r2SCAN predicts that Th7ZrN8H8 (space group F-43m, no. 216) has a mean atomic volume of 14 Å³/atom.

HSE06 predicts that RhAsSe (space group Pca21) has a calculated electronic band gap of 1.2 eV.

PBEsol gives NiGaGe (space group R-3m, no. 166) a ΔHf of -0.3 eV/atom.

r2SCAN+rVV10 gives CsTa8Te12 (space group P-1, no. 2) a mass per unit volume of 8.23 g/cm³, an energy relative to the most stable decomposition products of 5 meV/atom, an atomization energy per atom of 5.13 eV/atom and a density of states at the Fermi level of 0.35 per eV per atom.

PBEsol gives CaPd2Ga2 (space group I4/mmm, no. 139) a mass per unit volume of 7.15 g/cm³, an energy relative to the most stable decomposition products of 30 meV/atom and a density of states at the Fermi level of 0.46 per eV per atom.

r2SCAN+rVV10 gives La2Th2O7 (space group Fd-3m, no. 227) a mean atomic volume of 17 Å³/atom.

r2SCAN predicts that the (0001) surface of VRu3 (space group P63/mmc) has an E_vac − EF of 4.6 eV.

r2SCAN predicts that Ba5Sn2O9 (space group C2, no. 5) has an elastic shear modulus of 47 GPa and a Young's modulus of 123 GPa.